Crystal & Case & Theory & Remark & Result \\
\hline
a Ge dangling bond (backed by two Si and one Ge) near the interface of SiO2 on relaxed Si0.25Ge0.75(001) & 0.9 Å into the Si0.25Ge0.75 from interface 1, total charge 0, reaction: Ge-H + HF → Ge-F + H2 & HSE06 & one path at one site in one model; an end point may not be fully relaxed; not checked against measurements & forward reaction barrier 1.86 eV; activation energy for the reverse reaction, E$_a$,r 0.97 eV; energy of reaction (final minus initial state) 0.89 eV \\
hydroxylated α-Al$_2$O$_3$(0001) surface with 15.3 nm⁻² of bridging OH & reaction O-H* + Ge2H6 → O-GeH3* + GeH4 (first ligand exchange; GeH3 = germyl), calculated in a cell of 1.37 square nanometers & r2SCAN+rVV10 & - & vacuum-referenced highest occupied level of the unreacted slab -5.57 eV; energy of the slab's lowest unoccupied state relative to the vacuum level before reaction -0.60 eV; highest occupied level of the slab relative to the vacuum level after the reaction and removal of any gaseous product -5.64 eV; E$_{LUMO}$ of the reacted slab vs. vacuum (any gas-phase product removed) -0.77 eV \\